DFT results

DFT-r2SCAN gives intermetallic HfAgAu4 (space group C2/m) a wavelength (dip in reflectance) of 650 nm and a reflectance (dip in reflectance) of 42 %.

DFT-r2SCAN gives intermetallic TaNb2Ru (space group P4/mmm) a wavelength (dip in reflectance) of 740 nm and a reflectance (dip in reflectance) of 66 %.

DFT-r2SCAN gives ScPtB4 (space group Pbam) a wavelength (dip in reflectance) of 580 nm and a reflectance (dip in reflectance) of 38 %.

DFT-r2SCAN gives intermetallic Sc2RuIn (space group P4/mmm) a wavelength (dip in reflectance) of 410 nm and a reflectance (dip in reflectance) of 44 %.

DFT-r2SCAN gives intermetallic La4AgZn3 (space group P4/mmm) a wavelength (dip in reflectance) of 560 nm and a reflectance (dip in reflectance) of 59 %.

DFT-r2SCAN predicts that intermetallic NbNi3Au2 (space group Cmmm) has a wavelength (dip in reflectance) of 700 nm and a reflectance (dip in reflectance) of 59 %.

DFT-r2SCAN gives AgAl4 (space group I4/mmm) a wavelength (dip in reflectance) of 700 nm and a reflectance (dip in reflectance) of 80 %.

DFT-r2SCAN gives intermetallic ZrTaNi6 (space group P-6m2) a wavelength (dip in reflectance) of 630 nm and a reflectance (dip in reflectance) of 57 %.

DFT-r2SCAN gives intermetallic Sc2Rh3In (space group P-3m1) a wavelength (dip in reflectance) of 410 nm and a reflectance (dip in reflectance) of 36 %.

DFT-r2SCAN predicts that intermetallic LaPd2Sn (space group P63/mmc) has a wavelength (dip in reflectance) of 520 nm and a reflectance (dip in reflectance) of 33 %.

DFT-r2SCAN predicts that cesium copper sulfide (CsCu4S3) (space group P4/mmm) has a wavelength (dip in reflectance) of 720 nm and a reflectance (dip in reflectance) of 9 %.

DFT-r2SCAN predicts that Ca3ScHf2As6 (space group C2/m) has a wavelength (dip in reflectance) of 410 nm and a reflectance (dip in reflectance) of 26 %.

DFT-r2SCAN predicts that SrCaIr2Si2 (space group P4mm) has a wavelength (dip in reflectance) of 410 nm and a reflectance (dip in reflectance) of 30 %.

DFT-r2SCAN gives intermetallic YRhInGa4 (space group P4/mmm) a wavelength (dip in reflectance) of 450 nm and a reflectance (dip in reflectance) of 49 %.

DFT-r2SCAN gives Ti3Mn2Ir (space group P4/mmm) a wavelength (dip in reflectance) of 510 nm and a reflectance (dip in reflectance) of 53 %.

DFT-r2SCAN predicts that terbium cobalt silicide (TbCo2Si2) (space group I4/mmm) has a wavelength (dip in reflectance) of 500 nm and a reflectance (dip in reflectance) of 38 %.

DFT-r2SCAN predicts that intermetallic Mg4PdZn2 (space group R-3m) has a wavelength (dip in reflectance) of 670 nm and a reflectance (dip in reflectance) of 64 %.

DFT-r2SCAN gives intermetallic TiMo7 (space group P4/mmm) a wavelength (dip in reflectance) of 400 nm and a reflectance (dip in reflectance) of 55 %.

r²SCAN+rVV10 predicts that calcium zirconium antimonide (CaZrSb2) (space group R3m) has a wavelength (dip in reflectance) of 630 nm and a reflectance (dip in reflectance) of 32 %.

DFT-r2SCAN predicts that hafnium zirconium indium carbide (Hf2ZrInC) (space group P4/mmm) has a wavelength (dip in reflectance) of 690 nm and a reflectance (dip in reflectance) of 42 %.

DFT-r2SCAN predicts that C1 S5 Sc6 (space group C2/m) has a wavelength (dip in reflectance) of 500 nm and a reflectance (dip in reflectance) of 12 %.

DFT-r2SCAN predicts that intermetallic Zr2NbRh5 (space group Pbam) has a wavelength (dip in reflectance) of 480 nm and a reflectance (dip in reflectance) of 51 %.

DFT-r2SCAN predicts that θ-CuAl2 (space group I4/mcm) has a wavelength (dip in reflectance) of 680 nm and a reflectance (dip in reflectance) of 64 %.

DFT-r2SCAN predicts that C3 Mg1 S6 Ta6 (space group C2/m) has a wavelength (dip in reflectance) of 660 nm and a reflectance (dip in reflectance) of 25 %.